DFT results

strained cells' stresses (r2SCAN) predicts that magnesium zinc nitride (Mg8ZnN6) in P63/mcm, #193 has a longitudinal modulus, as AMSET was given it of 225 GPa.
strained cells' stresses (r2SCAN+rVV10) gives Cu2CdSiSe4 in I-42m, #121 (temperature: 600, bands: hse06, carriers: electrons, doping: 19) a longitudinal modulus, as AMSET was given it of 105 GPa.
strained cells' stresses (r2SCAN+rVV10) predicts that Cu2Ga2TeSe3 in C2, #5 has a longitudinal modulus, as AMSET was given it of 110 GPa.
strained cells' stresses (r2SCAN) gives α-zinc pyrovanadate a longitudinal modulus, as AMSET was given it of 104 GPa.
strained cells' stresses (r2SCAN+rVV10) predicts that sodium magnesium phosphide (NaMg4P3) in R-3m, #166 has a longitudinal modulus, as AMSET was given it of 91 GPa.
r²SCAN gives Rb2WO4 in C2/m (temperature: 900, carriers: electrons, doping: 19) a longitudinal modulus, as AMSET was given it of 43 GPa.
strained cells' stresses (r2SCAN) gives Th3PN3 in R3m, #160 (temperature: 600, bands: hse06, carriers: holes, doping: 19) a longitudinal modulus, as AMSET was given it of 210 GPa.
strained cells' stresses (r2SCAN+rVV10) gives α-germanium monosulfide a longitudinal modulus, as AMSET was given it of 62 GPa.
strained cells' stresses (r2SCAN+rVV10) gives rutile germanium dioxide in P42/mnm, #136 a longitudinal modulus, as AMSET was given it of 459 GPa.
strained cells' stresses (r2SCAN+rVV10) predicts that Bi2Se2S in R-3m, #166 has a longitudinal modulus, as AMSET was given it of 62 GPa.
strained cells' stresses (r2SCAN+rVV10) predicts that InTeS in P21, #4 (temperature: 900, bands: hse06, carriers: electrons, doping: 19) has a longitudinal modulus, as AMSET was given it of 25 GPa.
r²SCAN predicts that Cu2CdSiSe2S2 in C2, #5 (temperature: 600, carriers: holes, doping: 19) has a longitudinal modulus, as AMSET was given it of 112 GPa.
strained cells' stresses (r2SCAN) predicts that Ba2(CN2)F2 in Cmce, #64 (temperature: 900, bands: hse06, carriers: holes, doping: 19) has a longitudinal modulus, as AMSET was given it of 92 GPa.
strained cells' stresses (r2SCAN) gives Na3BP2 in P21/c, #14 a longitudinal modulus, as AMSET was given it of 40 GPa.
strained cells' stresses (r2SCAN+rVV10) predicts that Ca2AsBr in R-3m has a longitudinal modulus, as AMSET was given it of 68 GPa.
strained cells' stresses (r2SCAN) predicts that MgSbO3 in R3 has a longitudinal modulus, as AMSET was given it of 213 GPa.
strained cells' stresses (r2SCAN) gives indium gallium oxide (In2Ga4O9) in P-3c1, #165 a longitudinal modulus, as AMSET was given it of 323 GPa.
strained cells' stresses (r2SCAN) predicts that Nb2Ni3Se8 in Pbam (temperature: 300, bands: hse06, carriers: electrons, doping: 19) has a longitudinal modulus, as AMSET was given it of 65 GPa.
strained cells' stresses (r2SCAN+U) predicts that Cu2Cd3(AsO4)4 in P1, #1 has a longitudinal modulus, as AMSET was given it of 72 GPa.
strained cells' stresses (r2SCAN) predicts that MgCdSi2As4 in I-4, #82 has a longitudinal modulus, as AMSET was given it of 112 GPa.
strained cells' stresses (r2SCAN) predicts that strontium bismuth oxide (SrBiO3) in P21/c, #14 (temperature: 300, bands: hse06, carriers: holes, doping: 19) has a longitudinal modulus, as AMSET was given it of 196 GPa.
strained cells' stresses (r2SCAN+rVV10) predicts that InGaAsP in R3m, #160 has a longitudinal modulus, as AMSET was given it of 122 GPa.
strained cells' stresses (r2SCAN) predicts that CsK(ClO4)2 in R-3m, #166 has a longitudinal modulus, as AMSET was given it of 25 GPa.
strained cells' stresses (r2SCAN+rVV10) predicts that CdZn4Se5 in I-4 (temperature: 900, bands: hse06, carriers: electrons, doping: 19) has a longitudinal modulus, as AMSET was given it of 99 GPa.